PBE0-D3(BJ) on r2SCAN+rVV10 geometries gives the reaction Al-O + NH3 → Al-NH2 + H-O of one molecule with one Al-O bond in amorphous phase of Al2O3 (one representative bond, d(Al–O) = 1.77 Å, forming ∠Al–O–Al = 115° and 118°, attacked Al bound to 4 O, leaving O to 3 Al) (remark: barely checked against measurements; a learned potential made the glass; other bonds change too; probably about 0.2 eV too low, to judge by coupled cluster on molecules; the search is unsure in glasses with a metal; the attacked bond doesn't fully break; a higher saddle may lie on the way) an E_TS (vs. free gas + empty glass) of 2.26 eV.
optB88-vdW//r2SCAN+rVV10 predicts that the reaction O-H* + AlEt3 → O-AlEt2* + C2H6 (AlEt3 = triethylaluminium) at a full inhibitor layer of (dimethylamino)trimethylsilane (bound by SiMe3(NMe2) + H* → SiC3H9* + C2H7N; 0.7 per nm²) on methyl-terminated amorphous SiO2 with residual OH (2.8 Si-CH3 and 1.4 OH per nm²), a model of SiOCH (supercell area of 1.45 nm²) (remark: not checked against measurements; one patch of a glass that a learned potential made; the slab may have a lower form) has an E_TS relative to the separated reactants of 0.39 eV, an activation barrier from the adsorbed state of 1.32 eV, a transition-state destabilization by the inhibitor (positive if raised), inhibited minus uninhibited surface at their respective best sites of 1.31 eV, a reaction energy to the adsorbed products, relative to the separated reactants of -1.91 eV and a reaction energy between isolated reactants and isolated products of -1.45 eV.
r2SCAN+rVV10 gives the reaction iPrOH → OiPr* + H* (by O-H scission, with the H going to the surface's N; iPrOH = isopropanol) on bare TiN(100) (1.16 nm² cell) (remark: this method missed its lab check on barriers) an E_TS relative to the separated reactants of -0.59 eV.
r2SCAN+rVV10 gives the reaction Hf(NMe2)4 → Hf(NMe2)3* + NMe2* (Hf(NMe2)4 = tetrakis(dimethylamido)hafnium) at a full inhibitor layer of acetic acid (bound by AcOH → C2H3O2* + ½ H2; 6.7 per nm²), less one molecule per cell, on clean Cu(111) (supercell area of 1.48 nm²) (remark: not checked against measurements; the inhibitors move aside, over an unknown barrier) an E_TS relative to the separated reactants of -0.21 eV, an activation barrier from the adsorbed state of 0.68 eV and a reaction energy to the adsorbed products, relative to the separated reactants of -0.49 eV.
optB88-vdW//r2SCAN+rVV10 predicts that the reaction HfCl4 → HfCl3* + Cl* at a full inhibitor layer of butylphosphonic acid (bound by BuPO3H2 → PC4H10O3* + ½ H2; 5.4 per nm²), less one molecule per cell, on clean W(110) (supercell area of 1.48 nm²) (remark: not checked against measurements; the inhibitors move aside, over an unknown barrier; the reference layer relaxed to a lower form; the top may be a constrained point on the way into the layer) has an E_TS relative to the separated reactants of 0.45 eV and a transition-state destabilization by the inhibitor (positive if raised), inhibited minus uninhibited surface at their respective best sites of 2.90 eV.
r2SCAN+rVV10 gives the reaction [C2H3O2]* + Mo(cht)(CO)3 → [C2H3O2]Mo(cht)(CO)2* + CO (Mo(cht)(CO)3 = tricarbonyl(cycloheptatriene)molybdenum) at a full inhibitor layer of acetic acid (bound by AcOH + NH2* → C2H3O2* + NH3; 4.3 per nm²) on amorphous Si3N4 with surface densities of 4.3 NH2 and 4.3 NH per nm² (supercell area of 1.16 nm²) (remark: not checked against measurements; an unconfirmed saddle; its edge-sharing tetrahedra may be unusually reactive; one patch of a glass that a learned potential made; the slab has a lower form) an E_TS relative to the separated reactants of 0.97 eV and an activation barrier from the adsorbed state of 1.85 eV.
optB88-vdW//r2SCAN+rVV10 predicts that the reaction O-H* + HfCp(NMe2)3 → O-Hf(C5H5)(NMe2)2* + HNMe2 (HfCp(NMe2)3 = (cyclopentadienyl)tris(dimethylamido)hafnium) at a full inhibitor layer of butylphosphonic acid (bound by BuPO3H2 + OH* → PC4H10O3* + H2O; 3.3 per nm²) on amorphous HfO2 with 6.7 OH per nm² (1.19 nm² cell) (remark: not checked against measurements; from a constrained structure, not a true saddle; one patch of a glass that a learned potential made) has an E_TS relative to the separated reactants of 3.70 eV, an activation barrier from the adsorbed state of 4.84 eV and a transition-state destabilization by the inhibitor (positive if raised), inhibited minus uninhibited surface at their respective best sites of 5.43 eV.
optB88-vdW//r2SCAN+rVV10 predicts that the reaction RuO4 → RuO3* + O* at a full inhibitor layer of pyridine (bound by pyridine → pyridine*; 2.5 per nm²), less one molecule per cell, on clean Ru(0001) (supercell area of 1.57 nm²) (remark: not checked against measurements; from a constrained structure, not a true saddle; its electronic state is in doubt) has an E_TS relative to the separated reactants of -4.90 eV and a transition-state destabilization by the inhibitor (positive if raised), inhibited minus uninhibited surface at their respective best sites of -0.34 eV.
r2SCAN+rVV10 predicts that the reaction O-H* + HfCl4 → O-HfCl3* + HCl at a full inhibitor layer of (dimethylamino)trimethylsilane (bound by SiMe3(NMe2) + H* → SiC3H9* + C2H7N; 2.7 per nm²) on amorphous MoO3 with 4.1 OH per nm² (a model of molybdenum's native oxide) (1.46 nm² cell) (remark: not checked against measurements; a surface atom is drawn up, over an unknown barrier; from a constrained structure, not a true saddle; one patch of a glass that a learned potential made; the products lie above the transition state) has an E_TS relative to the separated reactants of -0.45 eV and a transition-state destabilization by the inhibitor (positive if raised), inhibited minus uninhibited surface at their respective best sites of 0.23 eV.
optB88-vdW//r2SCAN+rVV10 predicts that the reaction MoO2Cl2 → MoOCl2* + O* at a full inhibitor layer of trichloro(propyl)silane (bound by Si(nPr)Cl3 → SiC3H7* + 3 Cl*; 2.0 per nm²) on clean Mo(110) (supercell area of 1.54 nm²) (remark: not checked against measurements; its electronic state is in doubt; the inhibitors move aside, over an unknown barrier) has an E_TS relative to the separated reactants of -1.23 eV and a transition-state destabilization by the inhibitor (positive if raised), inhibited minus uninhibited surface at their respective best sites of 3.40 eV.
r2SCAN+rVV10 gives the reaction O-H* + MoOF4 → O-MoF4(OH)* on m-ZrO2(-111) hydroxylated with 4.5 bridging OH nm⁻² (supercell area of 1.33 nm²) (remark: this method missed its lab check on barriers; other bonds change too) an E_TS relative to the separated reactants of -1.57 eV.
PBE0-D3(BJ) on r2SCAN+rVV10 geometries gives the reaction Si-O + HBr → Si-Br + H-O of one molecule with one Si-O bond in p-OSG (SiCOH) with 2 CH3 per 3 Si (cell composition Si27C18O45H54) (at a typical Si–O–Si linkage of 141°, breaking bond 1.62 Å, target Si bonded to 4 O, leaving O to 2 Si) (remark: barely checked against measurements; the glass is a bond-switching model; probably about 0.2 eV too low, to judge by coupled cluster on molecules) an E_TS (vs. free gas + empty glass) of 1.16 eV and an E_act with respect to the molecule's most favorable state next to the bond of 1.53 eV.